Computed values

Compound; Space group; Case; Method; Remark; Electron effective mass [m₀]; experiment
Ag2AuGaF6; C2/m; -; DFT-PBEsol; -; 0.95; -
ZnGaAlS4; I-4; -1.2% equibiaxial strain in (001); PBEsol+D3(BJ); -; 0.25; -
ZrTi3Ni4In2Sb2; C2; -; DFT-HSE06; doubtful; 0.45; -
BeCdSnPbP4; I-4; -; TASK; -; 0.20; -
phenanthrene (C14H10); -; at p = 1 GPa; r2SCAN+rVV10; doubtful; 2.61; -
CaGe2Te3; Immm; -; DFT-HSE06; doubtful; 0.12; -
La2SiO5; C2/c; +3% (001) biaxial strain, out-of-plane dimension fixed; r2SCAN+SOC; -; 0.75; -
Ca2SF2; P-3m1; -; DFT-r2SCAN; -; 0.67; -
ZnSnS3; R-3; -; DFT-PBEsol; -; 0.14; -
Hf2FePdP2; P-4m2; -; DFT-r2SCAN; -; 0.37; -
Be2C3; Pnnm; -; DFT-r2SCAN; -; 0.35; -
C7H11NO4; P2_1; at p = 2 GPa; vdW-DF3-opt1; doubtful; 3.77; -
As4N6O; Pnnm; constrained to the P4N6O lattice; DFT-r2SCAN; -; 0.61; -
C4Cl3CoO4Si; R3; -; HSE06+D3; doubtful; 8.66; -
InTlF6; P3; -; DFT-PBEsol; -; 0.57; -
La6BiSbSe6; Cm; -; DFT-r2SCAN; -; 0.51; -
KMg4PAs2; P4/mmm; at p = 4 GPa; DFT-PBEsol; doubtful; 0.28; -
C8H5ClN4; P-1; at 4.5 GPa; HISS; -; 1.06; -
Kr; Fm-3m; +3% equibiaxial strain in (111); PBEsol+D3(BJ)+SOC; -; 0.54; unstrained Kr (solid, Fm-3m): electron mass 0.5 m_e (from Wannier series of methyl iodide impurity, impurity absorption spectra)
Y2Pd2O5; P4_2/m; -; DFT-PBEsol; -; 1.38; -
C6H10N4O; P-1; -; rVV10; -; 2.62; -
C6H4BrNO; P2_1; -; r2SCAN+D3(BJ)-ATM; doubtful; 3.72; -
Cs4Sn2Cl4IBr3; Amm2; -; DFT-r2SCAN; -; 0.28; -
Hf2Zr2SSe7; P3m1; -; r2SCAN+rVV10; -; 0.51; -
alpha-PbO2-type SnO2; -; -4.5% (100) biaxial strain, out-of-plane dimension fixed; SCAN; -; 0.24; unstrained SnO2 (P42/mnm): electron mass 0.3 m_e (density-of-states)
C6H6N2O2Te; P-1; -; HSE06+D3(BJ); -; 2.23; -
3R-Lu2CCl2; -; -2% strain applied along the [1-100] axis; r2SCAN+D3(BJ); doubtful; 0.47; -
Mg3SnSe2Te2; R3m; +1.2% equibiaxial strain in (11-20); DFT-PBEsol; doubtful: the gap is so narrow that the bands may be inverted; 0.24; -
Pb2MgZnSe4; Pm; constrained to the Pb2CdZnSe4 lattice; DFT-PBEsol; -; 0.53; -
hexachlorobenzene (C6Cl6); -; -; DFT-r2SCAN; -; 0.85; -
Mg2CdBr6; C2/m; -; r2SCAN+rVV10; -; 0.40; -
Na2InGaSe4; Amm2; -; LAK; -; 0.20; -